DFT results

Cs2 F6 Pd1 in Fm-3m by PET-OMAD-S (machine-learned potential) → minimum optical phonon frequency ω_min at the Γ point (imaginary modes negative) 59.66 1/cm
Ga1 In2 N3 in Imm2 by PET-OMAD-S (machine-learned potential) (remark: without LO-TO splitting) → highest phonon wavenumber at q = 0 (without LO–TO splitting) 608 1/cm
ordered Ga0.8Al0.2As in Imm2 by PBE0@PBE → calculated direct band gap 2.068 eV [experiment: Ga0.8Al0.2As (alloy, F-43m): band gap = 1.7 eV (film, host layers of quantum well solar cell)]
2H delafossite YCuO2, at p = 6 GPa by DFT-PBE → minimum optical phonon frequency ω_min at the Γ point (imaginary modes negative) 28.82 1/cm, mean high-frequency relative permittivity 4.967
AlB2-type MoB2 by PET-OMat-S (machine-learned potential) (remark: without LO-TO splitting) → highest phonon wavenumber at q = 0 (without LO–TO splitting) 855 1/cm
ordered AlAs0.5P0.5 in P3m1 by HSEsol → calculated direct band gap 2.585 eV
Al1 In1 Sc2 Se6 in R3 by DFT-PBEsol → crystallographic density D_x 5.034 g cm⁻³, avg. NN distance r_NN 2.589 Å, a 6.686 Å, c-axis length 18.04 Å, average Se-site bond length (4 nearest neighbors) 2.676 Å
AlGa3N4 in P3m1, -2.25% uniaxial strain along [11-20] by AM05 → atomic volume 11 Å3/atom
C3 Si2 W1 in Imm2 by DFT-PBE → electronic density of states near the Fermi level (within about 0.2 eV) 0.473 states/eV per atom
Y2Mn2O3S3 in P-4m2 by CHGNet 0.3.0 (machine-learned potential) → minimum optical phonon frequency ω_min at the Γ point (imaginary modes negative) -178.8 1/cm
Se2 Zr1 in P-3m1 by DFT (LDA) (remark: without LO-TO splitting) → highest phonon wavenumber at q = 0 (without LO–TO splitting) 252 1/cm
La1 Zn2 in P6/mmm, at p = 4 GPa by DFT-PBE → electronic density of states near the Fermi level (within about 0.2 eV) 0.706 states/eV per atom, average band velocity magnitude at E_F 4.587 10⁵ m/s
Ag2 Nb1 O6 Ta1 in R3 by DFT-PBE → atomic volume 14 Å3/atom
Al4 As2 P1 Sb1 in Amm2 by vdW-DF2 → m_e* 0.11 m_0
Ni3S4 in Fd-3m by DFT (r2SCAN) → a 9.392 Å, crystallographic density D_x 4.880 g cm⁻³, avg. NN distance r_NN 2.197 Å, min. S–1NN distance 2.167 Å, first-shell S bond distance (max.) 2.273 Å [experiment: a = 9.476 Å (spinel), density = 4.77 g/cm³ (polydymite)]
In1 N3 Sc1 Y1 in I4mm by DFT (LDA) → hole conductivity effective mass (directional harmonic mean) 0.379 m_0